DFT results

[LAK on r2SCAN geometries] indium gallium oxide (amorphous, 2 In per 1 Ga), In atom (bonded to 5 O at 2.05 to 2.23 Å), defect-free quenched configuration #6 (remark: such values missed their lab check, which had only other elements; a learned potential made the glass; the sign means little, as η is near 1): C_Q(¹¹⁵In) = -262 MHz
[HSE] AlN, Ge-N pair (Ge_Al–Nᵢ), charge +1, spin 1/2, about Cs symmetry, nucleus: Al with 4 N at 1.86 to 1.88 Å, 1.88 Å from the atom with the most spin: ²⁷Al CQ = 9.22 MHz, EFG asymmetry parameter η = 0.22, net spin within the atom's Voronoi cell = 0.006 electrons, PAW-sphere s spin population of the atom = -0.002 electrons, net p-electron spin within the atom's projector augmented-wave sphere = -0.003 electrons, d-projected spin magnetization within the atom's PAW sphere = 0.004 electrons